When n = 2 Ruddlesden–Popper Sr₃Ti₂O₇ is calculated with PBEsol, the magnetic moment per atom is 0.0 μB per atom.